DFT results

monoclinic Cu2HgSnSeS3 (space group Cm), (11-1)-oriented surface, outermost layer Hg, subsurface S; r²SCAN; work function 5.55 eV
rhombohedral ordered PbZr0.5Ti0.5O3 (space group R3m), Cu_{i} defect; DD-RSH-CAM; trap level E_t − E_v (3+/2+) 0.03 eV; trap depth E_c − E_t (3+/2+) 4.33 eV; trap level E_t − E_v (2+/+) 3.01 eV; trap depth E_c − E_t (2+/+) 1.34 eV
monoclinic Cs2Ba3Cu2Sb2S10 (space group C2/m), F_{S} defect, lattice site 8j, frac. coords. 0.17 0.26 0.23, grown under conditions where the defect forms most readily; r²SCAN+rVV10 with HSE06 band edges; formation energy with the Fermi level at midgap 1.08 eV
monoclinic Hg2P2Se6 (space group C2/c), I_{Se} defect, Wyckoff position 8f (0.21, 0.11, 0.16), at the chemical potential limit most favorable to the defect; r²SCAN+rVV10 with HSE06 band edges (remark: further charges may be stable); ΔE_f(q = +1) with the Fermi energy at the VBM 0.43 eV; ΔE_f(q = 0) with the Fermi energy at the VBM 1.84 eV; ΔE_f(q = -1) with the Fermi energy at the VBM 3.07 eV